First-principles data

Task: estimate the HSE06 (relaxed in HSE06) result for a-InGaZnO (In:Ga:Zn = 3:2:1) with one O atom replaced by F (where the host O had bonds of 1.82 Å to Ga, 1.88 Å to Zn and 2.14 Å to In) (remark: a learned potential made the glass; not checked against measurements; one site in one model).
Answer: ΔE for filling V_O with ½F₂ (q = 0 → +1, E_F = E_CBM, negative if favorable) -4.46 eV and ΔE for filling V_O with ½F₂ (q = +2 → +1, E_F = E_CBM, negative if favorable) -4.51 eV

Q: What does LC-ωPBE-D3(BJ)/SMD//B3LYP-D4 give for the reaction Si(SiH₃)(OH)₂-SiH₃ + H₂F₃⁻ (Si-Si cleavage, aqueous, Si cluster model) (3 extra explicit H2O, [etchant] = 1 M, associative pathway) (remark: this method missed its lab check; the change with temperature is unreliable)?
A: The base-10 logarithm of the per-bond Eyring rate in s⁻¹ at 80 °C and an etchant concentration of 1 mol L⁻¹ is 0.6.

Q: What does transition-state theory on optB88-vdW//r2SCAN+rVV10 give for hydridodimethylaluminium adsorbed on SiOCH model surface of methylated a-SiO₂ (2.8 Si-CH₃/nm², 1.4 OH/nm²) (surface cell area 1.45 nm², p = 10 Pa) (remark: not checked against measurements; one patch of a glass that a learned potential made; the slab may have a lower form)?
A: The log₁₀ of the equilibrium fractional surface coverage of the undissociated molecule at 250 °C, reactions excluded is -3.3.

Task: estimate the rev-vdW-DF2 result for HCHO_ads → CH₂_ads + O_ads on silicon-terminated NbSi₂(10-12) (remark: not checked against measurements; the surface itself rearranges).
Answer: reaction energy for separately adsorbed reactants and products -1.43 eV

Task: estimate the PBE0-D3(BJ) result for the gas-phase reaction Mg(NMe2)2 → Mg(NMe2) + NMe2 (remark: not checked against measurements).
Answer: bond dissociation energy at 298 K (as an enthalpy) 256.9 kJ/mol and entropy of reaction at 298 K and 1 bar 180 J/(mol K)

Q: What does RPBE//rev-vdW-DF2 give for the reaction Al(acac)I* → AlI* + acac* on Al/Ir-terminated IrAl(110) (acac: acetylacetonate) (remark: DFT didn't follow the whole path)?
A: The E_TS − E_IS, with the adsorbed reactant as initial state is 1.31 eV.

Q: What does DD-RSH-CAM give for the chlorine interstitial in zinc-blende cadmium monosulfide (F-43m, no. 216)?
A: The nearest-neighbor Cl-S distance (charge state +1) is 2.07 Å and the nearest-neighbor Cl-Cd distance (charge state -1) is 2.55 Å.

Q: What does optB88-vdW//r2SCAN+rVV10 give for the reaction Si-H* + Mo(cht)(CO)3 → Si-Mo(CO)3(cht·H)* (Mo(cht)(CO)3 = tricarbonyl(cycloheptatriene)molybdenum) on Si(100)-(2×1), with one H on each dimer atom (1.18 nm² cell) (remark: not checked against measurements)?
A: The energy change of reaction from isolated reactants to adsorbed products is -0.34 eV.